Calculated properties

| formula | space group | method | result |
|---|---|---|---|
| Ag2BeSiTe4 | I-4 | r²SCAN+rVV10 and r²SCAN | C11 73.6 GPa; C12 42.9 GPa; C13 45.1 GPa; C33 63.6 GPa; C44 25.4 GPa; C66 27.8 GPa |
| W2TeSe3 | P3m1 | r²SCAN+rVV10 and r²SCAN | C11 187 GPa; C12 36.8 GPa; C13 11.4 GPa; C33 48.2 GPa; C44 16.7 GPa; C14 0.0 GPa |
| Bi3Cr4O12Y | Pm | r²SCAN+U and HSE06 | C11 307 GPa; C12 129 GPa; C13 158 GPa; C22 336 GPa; C23 125 GPa; C33 285 GPa |
| CaCu2SiSe4 | I-42m | DFT (r2SCAN) | C11 89.7 GPa; C12 61.8 GPa; C13 51.4 GPa; C33 48.5 GPa; C44 20.6 GPa; C66 10.1 GPa |
| BaFe4O7Tm | P2_1 | r²SCAN+U and HSE06 | C44 46.4 GPa; C55 33.1 GPa; C66 48.3 GPa; C15 -6.7 GPa; C25 -1.6 GPa; C35 2.5 GPa |
| ordered ZnTe0.5S0.5 | P-4m2 | DFT (r2SCAN) | C11 110 GPa; C12 26.9 GPa; C13 48.4 GPa; C33 84.4 GPa; C44 38.2 GPa; C66 18.9 GPa |
| Al2Cu3GaSe6 | C2 | DFT (r2SCAN) | C44 43.5 GPa; C55 20.3 GPa; C66 43.5 GPa; C15 -0.1 GPa; C25 0.0 GPa; C35 0.1 GPa |
| CoGaMnTa | F-43m | DFT (r2SCAN) | C11 390 GPa; C12 156 GPa; C44 144 GPa |